Computed values

crystal, space group, functional, formation energy from the elements [eV per atom]
rhombohedral SmPmN2, R-3m, r²SCAN+rVV10, -1.78
PbHfF7, Pm, r2SCAN, -3.22
monoclinic MnAgCl4, P21/c, r²SCAN+U+rVV10, -1.05
Cs3TlCl6, F-43m, r2SCAN, -1.75